Computed values

* β-Ga2O3 (C2/m) with Tl on 1.67% of the Ga sites (6.3×10²⁰ cm⁻³), periodic array of neutral dopants, site beside 6 O, at the undoped r2SCAN lattice, site symmetry m, no spin-orbit coupling: LAK on r2SCAN geometries (remark: the same calculation in HSE06 missed its lab check; another form is close in energy, and other methods may prefer it) computed dopant-induced band-gap change ΔE_g between host-derived band edges -0.071 eV
* S-doped Ge (Fd-3m, 6.8×10²⁰ cm⁻³, 1.56 at.% substitutional S), periodic dopants in the neutral charge state, undoped r2SCAN lattice vectors, spin-orbit effects omitted, bottom of the conduction band taken at L: TASK on r2SCAN geometries (remark: not checked against measurements; the band edge that is followed isn't the host's outermost in this method; its carriers are neither clearly free nor bound) computed dopant-induced band-gap change ΔE_g between host-derived band edges -0.022 eV
* AlP (F-43m) with Ge on 6.25% of the Al sites (1.5×10²¹ cm⁻³), periodic array of neutral dopants, at the undoped r2SCAN lattice, no spin-orbit coupling: HSE06 on r2SCAN geometries (remark: this method missed its lab check) computed dopant-induced band-gap change ΔE_g between host-derived band edges -0.026 eV
* W-doped InGaZnO₄ (R3m, 4% of Ga sites, 4.9×10²⁰ cm⁻³), Ga and Zn in separate layers, periodic neutral dopants, undoped r2SCAN lattice, site symmetry 3m, no SOC: r2SCAN (remark: the same calculation in HSE06 missed its lab check; another form is close in energy, and other methods may prefer it) computed dopant-induced band-gap change ΔE_g between host-derived band edges 0.020 eV
* GaSb (F-43m) with Sn on 1.56% of the Ga sites (2.7×10²⁰ cm⁻³), periodic array of neutral dopants, at the undoped r2SCAN+rVV10 lattice, no spin-orbit coupling: r2SCAN (remark: the same calculation in HSE06 missed its lab check) computed dopant-induced band-gap change ΔE_g between host-derived band edges -0.015 eV
* In₂O₃ (Ia-3) doped with molybdenum to 9.5×10²⁰ cm⁻³ (3.12% of the indium sites), periodic neutral impurity centers of point group -3, first coordination shell of 6 O, pristine r2SCAN lattice vectors, non-SOC calculation: HSE06 on r2SCAN geometries (remark: this method missed its lab check; another form is close in energy, and other methods may prefer it; other states lie between the host-like edges) computed dopant-induced band-gap change ΔE_g between host-derived band edges 0.135 eV
* GaN:B (P6₃mc) with [B] = 6.1×10²⁰ cm⁻³ (1.39% of Ga sites), periodic neutral impurities, r2SCAN lattice of the undoped host, spin-orbit coupling neglected: LAK on r2SCAN geometries (remark: the same calculation in HSE06 missed its lab check) computed dopant-induced band-gap change ΔE_g between host-derived band edges -0.029 eV
* 2H-MoS₂ (space group P63/mmc) with P replacing 1.56% of the S atoms (5.8×10²⁰ cm⁻³), bulk layered host at its undoped r2SCAN+rVV10 lattice constants, regularly spaced neutral dopants, without spin-orbit effects: TASK on r2SCAN+rVV10 geometries (remark: the same calculation in HSE06 missed its lab check; the band edge that is followed isn't the host's outermost in this method) computed dopant-induced band-gap change ΔE_g between host-derived band edges -0.062 eV